Simulation summary

Q: What does r2SCAN+rVV10 give for one N2 molecule in SiO₂ in the amorphous state (passing through a ring of 7 Si and 7 O at one periodic cell's bottleneck, centred 2.23 Å from the nearest atom of the undisturbed structure, closest contact 2.54 Å between N of the gas and O of the glass) (remark: a learned potential made the glass)?
A: The hop distance over the barrier is 4.7 Å, the Δr_max of the glass atoms (initial to final state of the jump) is 0.1 Å, the energy barrier for that single jump from its higher-energy side at coarser settings is 0.66 eV and the hopping barrier for that one jump from its deeper minimum, using coarser settings is 1.00 eV.